Simulation summary

rhombohedral LaAlO3 [R-3c], F on O's site next to a vacancy of La, charge -2, atom: F with 2 Al at 1.98 Å and 3 La at 2.70 to 2.93 Å, part of the defect / r²SCAN / Bader charge of F (ground state) -0.90 e
bare (111)-oriented palladium surface, F atom (bonded to 3 Pd of the surface) of the adsorbed product of the step WF6 → WF5* + F*, surface coverage 0.95 nm⁻² / r2SCAN on r2SCAN+rVV10 geometries (remark: the product may have lower forms) / Bader charge of F (ground state) -0.62 e / Bader charge of F (with the core hole, counting its charge) -0.04 e / adsorbate's gain of Bader electrons with the core hole (which overstates the charge transfer) 0.47
cubic F2 Sr1 [Fm-3m], fluorite structure / r²SCAN / Bader charge of F (on the site beside 4 Sr and 6 F) -0.86 e / Bader charge of Sr (on the site beside 8 F) 1.72 e
amorphous SiO2 with 4.1 OH per nm², F atom (bonded to Si of the surface) of adsorbed atomic F, coverage 0.69 per nm² / r2SCAN on r2SCAN+rVV10 geometries (remark: one small patch, and a learned potential made the glass; the surface is metastable, as it has a lower form; a bond of the surface opens) / Bader charge of F (ground state) -0.85 e / Bader charge of F (with the core hole, counting its charge) -0.01 e / adsorbate's gain of Bader electrons with the core hole (which overstates the charge transfer) 0.16
bare bixbyite Y2O3(111), F atom (in C5HF6O2; bonded to C, and to Y of the surface) of reacted hexafluoroacetylacetone (enol) (split into C5HF6O2 (on Y) and H (on O)), coverage 0.52 per nm² / r2SCAN on r2SCAN+rVV10 geometries (remark: other products may be lower) / Bader charge of F (ground state) -0.68 e / Bader charge of F (with the core hole, counting its charge) 0.04 e / adsorbate's gain of Bader electrons with the core hole (which overstates the charge transfer) 0.11
AlN(0001) slab with a mixed top termination of 75% Al–NH2 and 25% Al–NH3, F atom (no bond to the surface; accepting 2 H bonds from N) of reacted ClF3 (split into ClF2 (with no bond to the surface) and F (on H)), surface coverage 1.00 nm⁻² / r2SCAN on r2SCAN+rVV10 geometries (remark: the slab has an unscreened polarization field; other products may be lower) / Bader charge of F (ground state) -0.67 e / Bader charge of F (with the core hole, counting its charge) 0.00 e / adsorbate's gain of Bader electrons with the core hole (which overstates the charge transfer) 0.12
Si(111), with one H on each top Si atom, F atom (bonded to Ta; F-Ta 1.88 Å; one of 4 alike) of intact adsorbed TaF5, coverage 0.87 per nm² / r2SCAN on r2SCAN+rVV10 geometries / Bader charge of F (ground state) -0.65 e / Bader charge of F (with the core hole, counting its charge) 0.05 e / adsorbate's gain of Bader electrons with the core hole (which overstates the charge transfer) 0.12
bare (110)-oriented tantalum surface, F atom (in F3Si; bonded to Si, and to Ta of the surface; one of 2 alike) of reacted SiF4 (split into F3Si (on Ta) and F (on Ta)), surface coverage 0.81 nm⁻² / r2SCAN on r2SCAN+rVV10 geometries (remark: other products may be lower) / Bader charge of F (ground state) -0.87 e / Bader charge of F (with the core hole, counting its charge) -0.12 e / adsorbate's gain of Bader electrons with the core hole (which overstates the charge transfer) 0.55 / range of the initial-state F 1s shifts over the like atoms (highest less lowest) 0.24 eV
hydroxylated anatase TiO2(001), with 4.7 terminal OH per nm², F atom (bonded to Ti of the surface) of intact adsorbed ClF3, coverage 0.78 per nm² / r2SCAN on r2SCAN+rVV10 geometries (remark: the real surface's full reconstruction is left out; partly dissociated, with a bond stretched by over 18%) / Bader charge of F (ground state) -0.62 e / Bader charge of F (with the core hole, counting its charge) 0.01 e / adsorbate's gain of Bader electrons with the core hole (which overstates the charge transfer) 0.29
clean monoclinic HfO2(001) surface, F atom (bonded to 2 Hf of the surface; F-surface Hf 2.05 to 2.19 Å) of reacted ClF3 (split into ClF (on O) and 2 × F (on Hf)), surface coverage 0.95 nm⁻² / r2SCAN on r2SCAN+rVV10 geometries (remark: the surface is metastable, as it has a lower form; other products may be lower) / Bader charge of F (ground state) -0.75 e / Bader charge of F (with the core hole, counting its charge) -0.01 e / adsorbate's gain of Bader electrons with the core hole (which overstates the charge transfer) 0.17
hexagonal N6 Ta5 [P63/mcm], F in an interstitial position, most stable position, F coordination: 6 N + 2 Ta / r²SCAN (remark: the real crystal is probably full of vacancies, unlike this ideal one) / Bader charge of F -0.74 e / Bader volume of F 8.8 Å³
bare (110)-oriented molybdenum surface, F atom (bonded to Si) of intact adsorbed SiF2, surface coverage 0.89 nm⁻² / r2SCAN on r2SCAN+rVV10 geometries / Bader charge of F (ground state) -0.85 e / Bader charge of F (with the core hole, counting its charge) -0.08 e / adsorbate's gain of Bader electrons with the core hole (which overstates the charge transfer) 0.79
α-Al2O3, complex formed by Al-site Ca and O-site F, charge 0, atom: F with 3 Al at 1.83 to 2.17 Å, 1 Ca at 2.09 Å and 1 O at 2.34 Å, part of the defect / r²SCAN / Bader charge of F (ground state) -0.91 e